Q: What does r²SCAN give for the (100) surface of RbMgBi in P4/nmm (4.9 Å film)?
A: The ionization potential (IP) is 2.87 eV.

Q: What does HSE give for the (010) surface plane of Cd2HgSe2Te in Imm2 (11.1 Å film)?
A: The ionization potential (IP) is 5.78 eV.